First-principles data

gas-phase reaction Ti(MeCp)(OiPr)3 → Ti(MeCp)H(OiPr)2 + Me2CO | PBE0-D3(BJ) (remark: not checked against measurements) | single-step enthalpy barrier at 298 K: 206.2 kJ/mol | single-step entropy of activation, ΔS‡, at 298 K and 1 bar: -12 J/(mol K)
gas-phase reaction YCp3 + H2O → YCp2(OH) + CpH | CCSD(T)//PBE0-D3(BJ) (remark: not checked against measurements; the saddle lies below the separated products; the barrier from the reactants' complex may be much higher) | one-step activation enthalpy at 298 K relative to the separated reactants: 18.1 kJ/mol
gas-phase ligand exchange Cu(dmap)2 + Si2H6 → CuH(dmap) + CH3N(CH3)CH2CH(CH3)OSiH2SiH3, dmap: 1-dimethylamino-2-propoxide | PBE0-D3(BJ)//ωB97X-D3(BJ) (remark: not checked against measurements; the saddle lies below the separated products) | doublet TS enthalpy relative to isolated reactants (T = 298 K): 9.0 kJ/mol
gas-phase reaction ZnH(hmds) → Zn + SiMe3(NHSiMe3), hmds: bis(trimethylsilyl)amido | ωB97M-V//PBE0-D3(BJ) (remark: not checked against measurements; spin-contaminated) | single-step enthalpy barrier at 298 K: 296.5 kJ/mol | activation Gibbs energy ΔG‡ at 298 K and 1 bar for a single step: 295 kJ/mol | activation Gibbs energy ΔG‡ at 500 K and 1 bar for a single step: 294 kJ/mol | activation Gibbs energy ΔG‡ at 700 K and 1 bar for a single step: 293 kJ/mol